Calculated properties

r2SCAN+SOC predicts that Hf1 In9 Zr2 (space group Fmmm) has an E_f of -0.3 eV atom⁻¹.
PET-MAD-S 1.6+D3(BJ) (machine-learned potential) predicts that Ga1 In3 N4 (space group Pm) has an E_f of -0.3 eV atom⁻¹.
vdW-DF3-opt1 gives Ge1 S1 Sn1 Te1 (space group Pmn2_1) an E_f of -0.3 eV atom⁻¹.
r2SCAN+rVV10 predicts that S2 Se1 Te1 Zr2 (space group P3m1) has an E_f of -1.6 eV atom⁻¹.
r2SCAN gives C2 Nb3 V1 Zn2 (space group P3m1) an E_f of -0.4 eV atom⁻¹.
MACE-MPA-0 (machine-learned potential) predicts that Al3 Mg1 Sr2 (space group Cm) has an E_f of -0.2 eV atom⁻¹.
rev-vdW-DF2 predicts that Al4 As1 P1 Sb2 (space group R3m) has an E_f of -0.3 eV atom⁻¹.
HSE06 predicts that C1 Hf3 N4 Ti2 (space group P-6m2) (remark: doubtful: it includes the strain energy of another functional's geometry) has an E_f of -1.1 eV atom⁻¹.
r2SCAN+rVV10 gives La4 Mg1 N2 Ti2 Zn1 (space group I4/mmm) an E_f of -0.8 eV atom⁻¹.
AM05 predicts that C1 Ge1 Si6 (space group P3m1) (remark: doubtful: it includes the strain energy of another functional's geometry) has an E_f of 0.3 eV atom⁻¹.
HSE06 predicts that Cd1 Hg1 S4 Zn2 (space group P-42m) has an E_f of -0.7 eV atom⁻¹.
r2SCAN predicts that Ca1 I2 (space group P-62m) has an E_f of -1.8 eV atom⁻¹. In the lab, Ca1 I2 (P-3m1) shows a formation enthalpy of -536.8 kJ/mol, or -1.855 eV/atom (298.15 K).